First-principles data

1. Mg₂ZnSe₂Te [Cmc2₁]: WC (remark: doubtful: it includes the strain energy of another functional's geometry) formation energy -0.91 eV/atom
2. Nb₅RuGe₂ [P4̄m2]: GGA-PBEsol formation energy -0.42 eV/atom
3. Hf₂V₂SSe₇ [P3m1]: SOGGA (remark: doubtful: it includes the strain energy of another functional's geometry) formation energy -0.88 eV/atom
4. Y6In2CN [P4/mmm]: GGA-PBEsol formation energy -0.87 eV/atom
5. AgTaF6 [P42/mcm]: GGA-PBEsol formation energy -2.68 eV/atom
6. SbAl₂B₂As₅ [R3m]: PET-OMat-S (machine-learned potential) formation energy 0.12 eV/atom
7. Ba₂SiTeSe₃ [P2₁/m]: GGA-PBEsol formation energy -1.39 eV/atom
8. K₂Cu [P6/mmm]: WC formation energy 0.56 eV/atom
9. V2WMoS8 [Imm2]: rev-vdW-DF2 formation energy -1.02 eV/atom
10. Sr₂AuIn [Amm2]: MACE-MPA-0 (machine-learned potential) formation energy -0.56 eV/atom
11. GdYO₄ [Cm]: GGA-PBEsol formation energy -3.07 eV/atom
12. Ba₂Sc₂S₅ [Ima2]: GGA-PBEsol formation energy -2.03 eV/atom
13. Y₃PBi₂ [P3̄m1]: GGA-PBEsol formation energy -1.16 eV/atom
14. TaW₂Ti₄Nb₂ [C2/m]: MACE-MPA-0 (machine-learned potential) formation energy 0.01 eV/atom
15. CdPb₄Te₂Se₃ [Cm]: PET-OMat-S (machine-learned potential) formation energy -0.47 eV/atom
16. BaSr5O6 [C2/m]: MS2 (remark: doubtful: it includes the strain energy of another functional's geometry) formation energy -2.82 eV/atom